Simulation summary

crystal, space group, method, elastic Debye temperature θ_D [K]
monoclinic SnHfSi₂O₇, "C2, No. 5", DFT-PBEsol, 477.6